{"compound": "B2 ZrPt", "method": "r2SCAN", "remark": "doubtful", "mean magnitude of the group velocity on the Fermi surface [10⁵ m/s]": 5.912}